DFT results

## titanium nitride in #225, open step along [11-2] on the N-ended (111) surface, most stable PBEsol step-edge termination at mid-range chemical potentials (least coordinated atom: N, CN 3), N-deficient by 1 per step repeat unit referenced to crystal plus terraces, without reconstruction, 1 layer high, derived from the (243) vicinal face with 8.9 Å terraces
GGA-PBEsol results
relaxation-induced lowering of the step energy E_step per repeat unit along the edge: -2402 meV
broken-bond count per step-edge repeat length (terrace contribution subtracted, neighbour cut-off 2.53 Å): 0.00
unit cell length along the step edge: 5.16 angstrom
h_step: 2.43 angstrom

## W in Im-3m, step along [0-11] (that of faces tilted towards (100)) on the (211) surface, unreconstructed, one layer high, from the vicinal (833) surface with terraces 10.0 Å wide
GGA-PBEsol results
relaxation-induced lowering of the step energy E_step per repeat unit along the edge: 58 meV
broken-bond count per step-edge repeat length (terrace contribution subtracted, neighbour cut-off 3.28 Å): 0.67
unit cell length along the step edge: 4.46 angstrom
h_step: 1.29 angstrom